Crystal	Space group	Theory	Remark	E_form [eV per atom]
TiNi5	P63/mmc	HSE06	doubtful: it includes the strain energy of another functional's geometry	-0.01
Fe2Pb	P-3m1	r²SCAN	-	0.53
Cs8AgAuBr6	Immm	SG4	doubtful: it includes the strain energy of another functional's geometry	-1.31
AlHBrI	P-3m1	r2SCAN+D3(BJ)	-	-0.32